formula  symmetry  method  remark  result
stack of two BaSbSe2F monolayers  -  r²SCAN+rVV10  -  separation work 0.335 J/m²; shear stiffness 13.1 GPa/nm; z_min(upper-layer nuclei) − z_max(lower-layer nuclei) 3.23 Å
Ge7Re3  Cmcm  r2SCAN meta-GGA  -  bulk modulus B0 165 GPa
a-CaZrO3 deposited on GaN  -  r²SCAN with hybrid band edges  a learned potential made the glass; this method failed a lab check: barrier for electrons  conduction-edge offset (CaZrO3 relative to GaN) 1.67 eV
MgB2(0001) [P6/mmm] on top of InSe(0001) [R3m]  -  r²SCAN+rVV10  -  minimum distance across the interface d_min 2.44 Å; interface dipole potential step ΔV -1.01 eV